{"formula": "Ti2SiMoC4", "sg": "P3m1", "xc": "DFT (PBEsol)", "density of states within about 0.4 eV of the Fermi energy [states/eV per atom]": 0.390}
{"formula": "Sc2Pt3IrGe4", "sg": "C222", "case": "Al-for-Ge substitution (site 1 of 3), 1 out of 12", "xc": "DFT-LDA", "density of states within about 0.4 eV of the Fermi energy [states/eV per atom]": 0.471}